## RbK7ZnSn [P3m1], wavelength: 633, thickness: 10
r2SCAN, from the optical spectrum results
plasma frequency of the conduction electrons: 3.21 eV

## LiMg4Au5Ge5 [I-4]
r2SCAN, from the optical spectrum results
plasma frequency of the conduction electrons: 6.01 eV